Simulation summary

LaSb5O12 (R-3m), Sm substituting for La, 1 in 4 by PBEsol+SOC => net magnetic moment of the simulation cell (spin only) 4.959 μ_B, max. atomic spin moment m_s 4.973 μ_B, largest absolute orbital contribution to an atom's magnetic moment 1.815 μ_B
orthorhombic NaAuO2 (sodium aurate) (Cmcm), Ni_Au, 1-in-8 replacement by r²SCAN => net magnetic moment of the simulation cell (spin only) 1 μ_B, max. atomic spin moment m_s 0.678 μ_B
orthorhombic OsBr4 (osmium tetrabromide) (Cmmm), Fe_Os, 1-in-6 replacement by LDA => net magnetic moment of the simulation cell (spin only) 1.996 μ_B, max. atomic spin moment m_s 3.137 μ_B
cadmium germanium phosphide chalcopyrite, vanadium-on-Cd substitution, x_V = 10% by r2SCAN+D3(BJ)-ATM => net magnetic moment of the simulation cell (spin only) 3 μ_B, max. atomic spin moment m_s 2.238 μ_B
monoclinic Cd5S4Se (Cm), neutral V_Cd (site 5 of 5), 30-atom supercell by r²SCAN (remark: doubtful: the moment doesn't fit the electron count, so bands are partly filled on this k-mesh) => net magnetic moment of the simulation cell (spin only) 0.986 μ_B, max. atomic spin moment m_s 0.136 μ_B
stannite Cu2HgSiTe4, Sn_Hg, 1-in-4 replacement by HSE (remark: doubtful) => net magnetic moment of the simulation cell (spin only) 0.000 μ_B
Rb4AuI2Cl (P2/m), S substituting for Cl, 1 in 4 by r2SCAN+D3(BJ)-ATM => net magnetic moment of the simulation cell (spin only) 1 μ_B, max. atomic spin moment m_s 0.880 μ_B
trigonal Ga3AlB4N8 (P3m1), Hg_B (site 1 of 4), x_Hg = 25% by TASK => net magnetic moment of the simulation cell (spin only) 1 μ_B, max. atomic spin moment m_s 0.835 μ_B
zinc-blende SiGe (F-43m), Re_Si, 1-in-27 replacement by TASK => net magnetic moment of the simulation cell (spin only) 1 μ_B, max. atomic spin moment m_s 0.817 μ_B
triclinic U3H2O10 (P-1), P_O (site 5 of 5), 1-in-20 replacement by GGA-PBEsol => net magnetic moment of the simulation cell (spin only) 1 μ_B, max. atomic spin moment m_s 0.426 μ_B
stibnite antimony trisulfide, Ge_Sb (3-fold site), 1-in-16 replacement by r2SCAN+D3(BJ) => net magnetic moment of the simulation cell (spin only) 1 μ_B, max. atomic spin moment m_s 0.216 μ_B
trigonal In5GaTeSe5 (P3m1), Cd_Ga, 1-in-4 replacement by rVV10 (remark: doubtful) => net magnetic moment of the simulation cell (spin only) 0.318 μ_B, max. atomic spin moment m_s 0.023 μ_B
NaPbIrH6 (F-43m), Mn substituting for Ir, 1 in 4 by r2SCAN+rVV10 => net magnetic moment of the simulation cell (spin only) 2 μ_B, max. atomic spin moment m_s 1.785 μ_B
trigonal CsInVCl6 (P312), neutral v_Cl, 27-atom supercell by r²SCAN (remark: not the ground state) => net magnetic moment of the simulation cell (spin only) 8 μ_B, max. atomic spin moment m_s 2.432 μ_B
cubic Ta2CrFe (Fm-3m), neutral V_Ta, 32-atom supercell by mTASK (remark: doubtful) => net magnetic moment of the simulation cell (spin only) 20.96 μ_B
LiPVO4F (P-1), Mo substituting for V (site 1 of 2), 25% Mo by r²SCAN => net magnetic moment of the simulation cell (spin only) 9 μ_B